With PBEsol, we obtain for the (100) surface of SrCuSF (space group P4/nmm) (13.6 Å film) a surface energy of 0.66 J/m².

Calculations on a (1 0 0)-oriented surface of HfPd2Si2 (space group I4/mmm) (7.8 Å film) with sX-LDA (remark: doubtful: it includes the strain energy of another functional's geometry) yield a surface energy of 1.93 J/m².